First-principles data

Fr$_{2}$Se$_{3}$ (space group Cmc2$_{1}$), (1 1 0) face, 19.5 Å slab
functional: r2SCAN+D3(BJ)
conduction band minimum below the vacuum level: 2.59 eV

Li$_{2}$RaGeSe$_{4}$ (space group I-42m), (1 0 0) face, 3.5 Å slab
functional: PBEsol
conduction band minimum below the vacuum level: 3.79 eV

KNa$_{2}$P (space group Pmmn), (1 0 0) face, 4.9 Å slab
functional: PBEsol
conduction band minimum below the vacuum level: 2.32 eV

ScSb (space group P6$_{3}$/mmc), (11-20) face, 6.1 Å slab
functional: HSE06
remark: doubtful: this k-mesh is coarse for a metal
conduction band minimum below the vacuum level: 4.07 eV

NaNiO$_{2}$ (space group Pmmn), (0 1 0) face, 6.8 Å slab
functional: PBEsol
remark: doubtful
conduction band minimum below the vacuum level: 3.75 eV

Cs$_{2}$VF$_{4}$ (space group I4/mmm), (0 0 1) face, 7.3 Å slab
functional: HSE06
remark: not the ground state
conduction band minimum below the vacuum level: 0.43 eV

SrWO$_{4}$, thin (010)-oriented layer, slab thickness of about 12 Å, indexed in the ordered cell, O atoms nearest the surface replaced with Se
functional: LDA
conduction band minimum below the vacuum level: 4.69 eV

AuGaS$_{2}$ (space group Cc), (0 1 0) face, 16.8 Å slab
functional: r2SCAN
conduction band minimum below the vacuum level: 3.98 eV

CsTlTe (space group P3m1), (11-20) face, 12.4 Å slab
functional: r2SCAN
conduction band minimum below the vacuum level: 2.55 eV

LiAgMoO$_{4}$ (space group I-4), (1 0 0) face, 5.0 Å slab
functional: HSE06
conduction band minimum below the vacuum level: 3.45 eV

LiSnBr$_{3}$, neutral missing Li atom (VLi) in a sheet, supercell of 20 atoms
functional: HSE03
remark: doubtful
conduction band minimum below the vacuum level: 5.89 eV

VPt$_{2}$SSe$_{5}$ (space group Cm), atomically thin sheet, layer count 2
functional: MVS
remark: doubtful
conduction band minimum below the vacuum level: 5.30 eV

Ge$_{5}$S$_{2}$Se$_{2}$Te (space group Cm), (0 1 0) face, 5.9 Å slab
functional: SG4
conduction band minimum below the vacuum level: 4.10 eV

CuC$_{4}$N$_{2}$H$_{4}$Cl$_{2}$, neutral C-on-N antisite defect (CN) in a sheet, supercell of 26 atoms
functional: HSE12
conduction band minimum below the vacuum level: 4.38 eV

InAl$_{2}$NAs$_{2}$ (space group Cm), (0 1 0) face, 3.7 Å slab
functional: r2SCAN+D3(BJ)
conduction band minimum below the vacuum level: 3.72 eV

SrAgBiSe$_{3}$ (space group P2$_{1}$/m), (0 1 0) face, 10.4 Å slab
functional: PBEsol
conduction band minimum below the vacuum level: 4.03 eV